DFT results

Calculations on orthorhombic Ba$_4$AlSbO$_8$ (Cmmm) with diffusion Monte Carlo on cohesion (with LDA's fixed nodes, against r²SCAN) yield a change in cohesive energy on going from DFT to diffusion QMC of -0.06 eV/atom.

With diffusion Monte Carlo on cohesion (with LDA's fixed nodes, against r²SCAN+rVV10), we obtain for tetragonal BaAl$_2$Te$_4$ (P4/nbm) a change in cohesive energy on going from DFT to diffusion QMC of -0.05 eV/atom.